Simulation summary

Calculations on BN (P-6m2, hexagonal) with DFT-LDA (remark: doubtful: the k-points may have missed a band edge, or a crossing of bands) yield a CBM effective mass of 0.81 m_e.
With DFT-LDA, we obtain for 2H-SnS2 (-1.5% equibiaxial strain in (0001), other strain components zero) a CBM effective mass of 0.31 m_e.
With r²SCAN, we obtain for GaBP2 (P3m1) a CBM effective mass of 0.31 m_e.
Calculations on wurtzite AlN with DFT-LDA yield a CBM effective mass of 0.31 m_e.
With GGA-PBEsol, we obtain for cubic BAs (F-43m) a CBM effective mass of 0.29 m_e.
With GGA-PBEsol, we obtain for ordered CdS0.5Se0.5 (P-4m2, tetragonal) (uniaxial strain ε = -1% along [001]) a CBM effective mass of 0.08 m_e.
With GGA-PBE, we obtain for InNaO2 (P63/mmc, hexagonal) (same cell size and shape as CuInO2) a CBM effective mass of 0.24 m_e.
With GLLB-SC, we obtain for Bi2Mg2Ca (P-3m1, trigonal) (under 1 GPa pressure) a CBM effective mass of 0.31 m_e.
With WC, we obtain for ScInN2 (P-4m2) a CBM effective mass of 0.27 m_e.
Calculations on half-Heusler PtHfGe with AM05 yield a CBM effective mass of 1.01 m_e.
With GGA-PBE, we obtain for zinc-blende GaP (F-43m) (+1.5% biaxial strain in the (001) plane) (remark: doubtful: the k-points may have missed a band edge, or a crossing of bands) a CBM effective mass of 0.32 m_e. In experiments on unstrained GaP (zincblende, F-43m), the electron mass is 0.35 m_e (X minimum).
Calculations on Cs2SeCl6 (Fm-3m, cubic) with GGA-PBEsol yield a CBM effective mass of 0.62 m_e.
Calculations on MgGeN2 (P3m1, trigonal) ((0001) plane strained biaxially by -3%) with r²SCAN yield a CBM effective mass of 0.19 m_e.
Calculations on rock-salt BaTe (uniaxial strain ε = -0.75% along [110]) with rSCAN (remark: doubtful) yield a CBM effective mass of 0.37 m_e.
With DFT-LDA, we obtain for GaSc2N3 (P-3m1, trigonal) a CBM effective mass of 0.39 m_e.
Calculations on BaCuSF (P4/nmm) with LAK yield a CBM effective mass of 0.51 m_e.
Calculations on KICl2 (R-3m, rhombohedral) with r²SCAN yield a CBM effective mass of 1.09 m_e.
Calculations on CaSe (P63/mmc, hexagonal) with DFT-LDA yield a CBM effective mass of 0.53 m_e.
With PBE+D3, we obtain for β-cristobalite SiO2 (I-42d, tetragonal) (under 8 GPa pressure) a CBM effective mass of 0.49 m_e. Experiment gives SiO2 (amorphous) an electron mass of 0.5 m_e (film, tunnelling effective mass, thermally grown thin oxide, Fowler-Nordheim tunnelling).
With TASK, we obtain for Ca3NSb (Pm-3m) (-0.8% uniaxial strain along [001]) a CBM effective mass of 0.26 m_e.
Calculations on AlGa2As3 (I-4m2, tetragonal) (uniaxial strain ε = +0.75% along [100]) with GGA-PBE yield a CBM effective mass of 0.06 m_e.
Calculations on antifluorite Na2Se with GGA-PBEsol yield a CBM effective mass of 0.23 m_e.
With PBE+D3, we obtain for Si2As2O (Cmc21) a CBM effective mass of 0.38 m_e.
With r²SCAN, we obtain for YScN2 (P4/nmm, tetragonal) (remark: doubtful) a CBM effective mass of 0.23 m_e.